Simulation summary

At the HSE06 on r2SCAN+rVV10 geometries level, polar orthorhombic (Pca21) Hf0.5Zr0.5O2 with Ti on 6.25% of the cation sites ((111) film at 0% biaxial strain, one quasi-random Hf15Zr15Ti2O64 cell, uniform polarization reversal with the polar and spacer layers swapping roles) (remark: another path to the same state is lower) shows a computed band gap (at the transition state) of 5.17 eV. At the r2SCAN+rVV10 level, Ga-doped wurtzite AlN with Ga on 66.7% of cation sites (stress-free, one quasi-random Ga32Al16N48 cell, single domain) (remark: this method missed its lab check) shows a piezoelectric constant d33 of 3.2 pm/V, a piezoelectric constant d31 of -1.6 pm/V, a piezoelectric constant d15 of -3.2 pm/V and a piezoelectric constant d33,f of a clamped film (along c) of 2.38 pm/V.